Crystal & Space group & Theory & Remark & Mixing energy relative to ZrTe and ZrSe in the Pnma structure [meV atom⁻¹] \\
\hline
Zr2TeSe & Pmc21 & r²SCAN & doubtful: the cell and its end members may not have kept one structure & 42.19 \\